First-principles data

Compound & System & Method & Remark & Result \\
\hline
Si-Si oxidation in SiH₂(SiH₃)-SiH₃ (Si cluster model) by aqueous H₂O₂ + NH₃ & 3 further explicit waters, etchant at 1 mol/L, its parts already together, multistep oxidation & r²SCAN-D4/SMD//B3LYP-D4 & this method missed its lab check & Gibbs energy barrier at 25 °C (largest rise from the reactants or any minimum reached first) 57.8 kJ/mol; log10 of the Eyring rate per bond in s⁻¹ (25 °C, 1 mol/L of preassociated etchant) 2.7 \\
Si-C bond breaking by OH⁻ in the water-solvated SiF₃-CH₃ cluster model of a low-permittivity organosilicate & 4 further explicit waters, etchant at 1 mol/L, associative path & PBE0-D3(BJ)/SMD//B3LYP-D4 & this method missed its lab check & Gibbs energy barrier at 25 °C (largest rise from the reactants or any minimum reached first) 134.7 kJ/mol; log10 of the Eyring rate per bond in s⁻¹ (25 °C, 1 mol/L of etchant) -10.8 \\
aqueous-phase scission of the silicon–germanium bond in SiH₂(OH)-Ge(GeH₃)₃ (a molecular model for SiGe) by the OH⁻ ion & 3 further explicit waters, etchant at 1 mol/L, associative path & LC-ωPBE-D3(BJ)/SMD//B3LYP-D4 & this method missed its lab check; ωB97M-V's barriers for Ge and SiGe are far above those from measured etch rates & Gibbs energy barrier at 25 °C (largest rise from the reactants or any minimum reached first) 56.1 kJ/mol; log10 of the Eyring rate per bond in s⁻¹ (25 °C, 1 mol/L of etchant) 3.0 \\
reaction of the F⁻ anion with YCl₂(H₂O)–OY(OH)₂(H₂O) (model compound for Y₂O₃) that cleaves the Y–O linkage in water & 3 further explicit waters, etchant at 1 mol/L, a path on which the metal first binds the new group & r²SCAN-D4/SMD//B3LYP-D4 & this method missed its lab check; the metal has fewer neighbors than in many solids, so may react far more easily than its film; the metal may hold too few waters; ωB97M-V's barriers on metals are below measured ones; forms with a further bridge, which can be much lower, were left out & Gibbs energy barrier at 25 °C (largest rise from the reactants or any minimum reached first) 46.3 kJ/mol; log10 of the Eyring rate per bond in s⁻¹ (25 °C, 1 mol/L of etchant) 4.7 \\
aqueous cleavage of the In-O bond of In(OH)2(H2O)-OSn(OH)3 (a cluster model of an oxide of In, Ga, Zn or Sn, such as IGZO or ITO) by OH⁻ & 3 further explicit waters, etchant at 1 mol/L, hydrolysis & r²SCAN-D4/SMD//B3LYP-D4 & this method missed its lab check; the metal has fewer neighbors than in many solids, so may react far more easily than its film; the metal may hold too few waters; ωB97M-V's barriers on metals are below measured ones; forms with a further bridge, which can be much lower, were left out & Gibbs energy barrier at 25 °C (largest rise from the reactants or any minimum reached first) 41.8 kJ/mol; log10 of the Eyring rate per bond in s⁻¹ (25 °C, 1 mol/L of etchant) 5.5 \\
SiON wet-etch step in which OH⁻ cleaves the Si-O bond of the model cluster Si(NH₂)₃-OSiH₃ in water & 3 further explicit waters, etchant at 1 mol/L, associative path & ωB97M-V/SMD//B3LYP-D4 & this method missed its lab check & Gibbs energy barrier at 25 °C (largest rise from the reactants or any minimum reached first) 66.7 kJ/mol; log10 of the Eyring rate per bond in s⁻¹ (25 °C, 1 mol/L of etchant) 1.1; log10 of the second-order Eyring rate constant per bond in L mol⁻¹ s⁻¹ (25 °C, dilute limit) 1.1 \\
rupture of the Si–Si bond in Si(SiH₃)F₂-SiH₃ (a cluster representing silicon) on acid hydrolysis with H₃O⁺ in aqueous medium & 3 further explicit waters, etchant at 1 mol/L, an alternative to the lowest path found, associative path & ωB97M-V/SMD//B3LYP-D4 & this method missed its lab check; probably too high, as the hydronium must stay beside the bond & Gibbs energy barrier at 25 °C (largest rise from the reactants or any minimum reached first) 152.7 kJ/mol \\
the aqueous cleavage of the Si-O bond of Si(CH3)3-OSi(OH)3 (a cluster model of a silylated oxide or low-k film) by water (helped by NH3) & 3 further explicit waters, etchant at 1 mol/L, an alternative to the lowest path found, associative path & PBE0-D3(BJ)/SMD//B3LYP-D4 & this method missed its lab check & Gibbs energy barrier at 25 °C (largest rise from the reactants or any minimum reached first) 100.3 kJ/mol \\
H₃PO₄-facilitated reaction of water with Si(SiH₃)₂(OH)-SiH₃ (a silicon cluster model) that breaks the Si–Si bond in aqueous solution & 3 further explicit waters, etchant at 1 mol/L, an alternative to the lowest path found, associative path & LC-ωPBE-D3(BJ)/SMD//B3LYP-D4 & this method missed its lab check; a structure keeps a stray imaginary mode & Gibbs energy barrier at 25 °C (largest rise from the reactants or any minimum reached first) 137.1 kJ/mol \\
reaction of the F⁻ anion with Si(OH)₃–SnH₃ (model compound for SiGeSn) that cleaves the Si–Sn linkage in water & 3 further explicit waters, etchant at 1 mol/L, associative path & r²SCAN-D4/SMD//B3LYP-D4 & this method missed its lab check & Gibbs energy barrier at 25 °C (largest rise from the reactants or any minimum reached first) 35.7 kJ/mol; log10 of the Eyring rate per bond in s⁻¹ (25 °C, 1 mol/L of etchant) 6.5 \\
Si-Si bond breaking by H2O with the aid of F⁻(aq) for silicon modeled as a Si(SiH₃)F₂-SiH₃ cluster & 3 further explicit waters, etchant at 1 mol/L, an alternative to the lowest path found, associative path & r²SCAN-D4/SMD//B3LYP-D4 & this method missed its lab check & Gibbs energy barrier at 25 °C (largest rise from the reactants or any minimum reached first) 65.6 kJ/mol \\
aqueous cleavage of the Ge-S bond of Ge(OH)3-SGeH3 (a cluster model of sulfur-passivated germanium) by HF & 3 further explicit waters, etchant at 1 mol/L, associative path & PBE0-D3(BJ)/SMD//B3LYP-D4 & this method missed its lab check; a lower path may exist & Gibbs energy barrier at 25 °C (largest rise from the reactants or any minimum reached first) 77.9 kJ/mol; log10 of the Eyring rate per bond in s⁻¹ (25 °C, 1 mol/L of etchant) -0.9 \\
aqueous oxidation of the Si-Si bond of SiH-Si under the dimer of a nine-atom cage cut from Si(100) and capped with H (a cluster model of silicon) by H2O2 & 3 further explicit waters, etchant at 1 mol/L, multistep oxidation & LC-ωPBE-D3(BJ)/SMD//B3LYP-D4 & this method missed its lab check & Gibbs energy barrier at 25 °C (largest rise from the reactants or any minimum reached first) 156.1 kJ/mol; log10 of the Eyring rate per bond in s⁻¹ (25 °C, 1 mol/L of etchant) -14.6 \\
B–O hydrolysis (cluster: B(OH)₂-OB(OH)₂, model for: B₂O₃, reagent and solvent: water) & 3 further explicit waters, in pure water, an alternative to the lowest path found, associative path & ωB97M-V/SMD//B3LYP-D4 & this method missed its lab check & Gibbs energy barrier at 25 °C (largest rise from the reactants or any minimum reached first) 49.2 kJ/mol \\
Si–N bond-breaking reaction between H₂F₃⁻ and a cluster mimicking silicon nitride (Si(NH₂)₂(OH)-NHSiH₃) under aqueous conditions & 3 further explicit waters, etchant at 1 mol/L, an alternative to the lowest path found, associative path & LC-ωPBE-D3(BJ)/SMD//B3LYP-D4 & this method missed its lab check; ωB97M-V's Si-N barriers are far below those from measured etch rates & Gibbs energy barrier at 25 °C (largest rise from the reactants or any minimum reached first) 50.8 kJ/mol \\
the aqueous cleavage of the Ge-H bond of GeH(GeH3)2-H (a cluster model of germanium) by HF2⁻ & 2 further explicit waters, etchant at 1 mol/L, direct path with no adduct & ωB97M-V/SMD//B3LYP-D4 & this method missed its lab check; ωB97M-V's barriers for Ge and SiGe are far above those from measured etch rates & Gibbs energy barrier at 25 °C (largest rise from the reactants or any minimum reached first) 133.0 kJ/mol; log10 of the Eyring rate per bond in s⁻¹ (25 °C, 1 mol/L of etchant) -10.5; log10 of the second-order Eyring rate constant per bond in L mol⁻¹ s⁻¹ (25 °C, dilute limit) -10.5 \\
Ge-O bond breaking by H₂O₂(aq), without O-O scission, in SiGe modeled as a GeH₂(SiH₃)-OH cluster & 3 further explicit waters, etchant at 1 mol/L, associative path & ωB97M-V/C-PCM//B3LYP-D4 & this method missed its lab check & Gibbs energy barrier at 25 °C (largest rise from the reactants or any minimum reached first) 96.3 kJ/mol; log10 of the Eyring rate per bond in s⁻¹ (25 °C, 1 mol/L of etchant) -4.1 \\
HBr-induced splitting of Ga(OH)₂(H₂O)-SbH₂ (GaSb model cluster) at its Ga–Sb bond under aqueous conditions & 3 further explicit waters, etchant at 1 mol/L, its parts already together, direct path with no adduct & ωB97M-V/C-PCM//B3LYP-D4 & this method missed its lab check; a lower path may exist; the metal has fewer neighbors than in many solids, so may react far more easily than its film; the metal may hold too few waters; ωB97M-V's barriers on metals are below measured ones & Gibbs energy barrier at 25 °C (largest rise from the reactants or any minimum reached first) 105.1 kJ/mol; log10 of the Eyring rate per bond in s⁻¹ (25 °C, 1 mol/L of preassociated etchant) -5.6 \\
GeH(SiH₃)F-SiH₃ + H₂O₂ reaction in water (Ge–Si bond oxidation, cluster model of SiGe) & 3 further explicit waters, etchant at 1 mol/L, an alternative to the lowest path found, multistep oxidation & ωB97M-V/C-PCM//B3LYP-D4 & this method missed its lab check; ωB97M-V's barriers for Ge and SiGe are far above those from measured etch rates & Gibbs energy barrier at 25 °C (largest rise from the reactants or any minimum reached first) 107.5 kJ/mol \\
Zr-O bond breaking by H₂O₂(aq), without O-O scission, in ZrO₂ modeled as a Zr(OH)₃-OZr(OH)₃ cluster & 3 further explicit waters, etchant at 1 mol/L, a path on which the metal first binds the new group & ωB97M-V/SMD//B3LYP-D4 & this method missed its lab check; the metal has fewer neighbors than in many solids, so may react far more easily than its film; the metal may hold too few waters; ωB97M-V's barriers on metals are below measured ones; forms with a further bridge, which can be much lower, were left out & Gibbs energy barrier at 25 °C (largest rise from the reactants or any minimum reached first) 57.7 kJ/mol; log10 of the Eyring rate per bond in s⁻¹ (25 °C, 1 mol/L of etchant) 2.7 \\
aqueous oxidation of the Si-Si bond of SiH2-SiH2 in the ring SiH2(SiH2)3 (a cluster model of amorphous silicon) by HO2⁻ & 3 further explicit waters, etchant at 1 mol/L, a second alternative to the lowest path found, multistep oxidation & LC-ωPBE-D3(BJ)/SMD//B3LYP-D4 & this method missed its lab check & Gibbs energy barrier at 25 °C (largest rise from the reactants or any minimum reached first) 63.6 kJ/mol \\
aqueous cleavage of the In-N bond of [In(OH)3-NH2]⁻ (a cluster model of InN in an alkali) by HF with H3O⁺ & 3 further explicit waters, etchant at 1 mol/L, its parts already together, a path on which the metal first binds the new group & LC-ωPBE-D3(BJ)/SMD//B3LYP-D4 & this method missed its lab check; the metal has fewer neighbors than in many solids, so may react far more easily than its film; the metal may hold too few waters; ωB97M-V's barriers on metals are below measured ones & Gibbs energy barrier at 25 °C (largest rise from the reactants or any minimum reached first) 49.3 kJ/mol; log10 of the Eyring rate per bond in s⁻¹ (25 °C, 1 mol/L of preassociated etchant) 4.2 \\
the aqueous cleavage of the Si-Si bond of Si(SiH3)2(OH)-SiH3 (a cluster model of silicon) by two HF & 3 further explicit waters, etchant at 1 mol/L, its parts already together, an alternative to the lowest path found, associative path & PBE0-D3(BJ)/SMD//B3LYP-D4 & this method missed its lab check & Gibbs energy barrier at 25 °C (largest rise from the reactants or any minimum reached first) 112.9 kJ/mol \\
Ge–Ge bond scission by OH⁻ in water for the germanium model cluster Ge(OH)₃–GeH₃ & 3 further explicit waters, etchant at 1 mol/L, associative path & r²SCAN-D4/SMD//B3LYP-D4 & this method missed its lab check; ωB97M-V's barriers for Ge and SiGe are far above those from measured etch rates & Gibbs energy barrier at 25 °C (largest rise from the reactants or any minimum reached first) 61.3 kJ/mol; log10 of the Eyring rate per bond in s⁻¹ (25 °C, 1 mol/L of etchant) 2.1 \\